DFT results

HISS predicts that the vacancy-H pair (V_Si–H_i) in zinc-blende SiGe (F-43m, cubic) (alloy with ordered site occupancy, spin-only moment 1 μ_B at charge state 0, 2 μ_B at charge state -1) (remark: the spin is unsure) has a generalised configuration coordinate offset ΔQ between the 0 and -1 charge states of 3.82 amu^½ Å and a largest single-atom relaxation between charge states 0 and -1 of 0.23 Å.

GGA-PBEsol gives In_3 on θ-TaN(0001) terminated by 1 ML NH at the next N sites (most stable horizontal arrangement) (remark: an idealized termination) a min. d(In–In), intracluster of 3.10 Å, a minimum distance to surface H atoms of 2.37 Å, a net Bader charge of the cluster of 1.49 e, a net Hirshfeld spin moment of the cluster of 0.0 Bohr magnetons and a cluster/support interaction energy with the isolated cluster kept at its adsorbed geometry (positive for attraction) of 2.50 eV.

r²SCAN on r²SCAN+rVV10 geometries gives an F atom (bonded to Ta; 4.4 Å above the adsorbate-free surface's top heavy atom) of intact adsorbed TaF5 on pristine iridium (111) substrate (surface coverage 0.98 nm⁻²) (remark: a charge-transfer final state, so the main line may lie higher) a q_Bader(F) with the core hole (hole charge included) of 0.04 e and an adsorbate's uptake of Bader electrons in response to core ionisation (overstates the charge transfer) of 0.67.

r²SCAN gives a N substitutional on O (NO) in ferroelectric orthorhombic HfO2 (charge +3, at a 3-fold site of O, C1 symmetry, atom: the defect's N, with 2 O and 3 Hf as neighbours) an Einstein wavenumber ν̃_E in the stiffest direction with the remaining atoms held fixed of 802 1/cm, an Einstein wavenumber along the intermediate principal axis (all other atoms fixed) of 695 1/cm and a lowest principal Einstein frequency of the atom with the rest of the lattice held fixed of 480 1/cm.

transition-state theory on r²SCAN+rVV10 gives the etch step (*O)SiF3 + HF(g) + H2O(g) → *OH + H2O(g) + SiF4(g) (HF breaking the last Si-O back bond, with H2O as the proton's relay; once the site has reacted with 2 HF) on OH-terminated α-cristobalite SiO2(101) (4.9 single silanols/nm²) (periodic surface cell, 1.63 nm² in area) (remark: this method missed its lab check on barriers; the products lie above the transition state) a base-10 logarithm of the forward rate constant in s⁻¹ at 25 °C, with an intermediate as the initial state of -0.8, a base-10 logarithm of the forward rate constant in s⁻¹ at 250 °C, with an intermediate as the initial state of 5.0 and a base-10 logarithm of the forward rate constant in s⁻¹ at 600 °C, with an intermediate as the initial state of 8.1.

HSE06 on r²SCAN+rVV10 geometries gives zinc-blende-type Al0.67Sc0.33N alloyed with Ca and Hf at cation fractions of 4.17% and 4.17%, respectively (relaxed lattice parameters and positions (zero stress), one Al28Sc16Hf2Ca2N48 SQS, no configurational averaging) (remark: not checked against measurements) a ΔE relative to wurtzite of 128.1 meV per formula unit.

HSE06 on r²SCAN geometries predicts that an In atom (bonded to 5 O; 2.19 Å from the defect) at an O vacancy (charge +2; the missing O was bonded to 2 In and 2 Zn; nearest metals Zn at 2.1 Å, In at 2.2 Å, In at 2.3 Å, Zn at 2.5 Å and Ga at 2.7 Å) in a-InGaZnO4 cooled at a rate of 3 × 10¹² K/s (remark: such values missed their lab check, which had only other elements; a learned potential made the glass; includes a lasting rearrangement of the glass; the sign means little, as η is near 1) has a ¹¹⁵In NQCC (C_Q) of -211 MHz.

optB86b-vdW on r²SCAN geometries predicts that Sb on Si's site in RuSi (Pm-3m) (remark: not checked against measurements) has a solution energy of Sb relative to bulk Sb and bulk Si of 2.78 eV.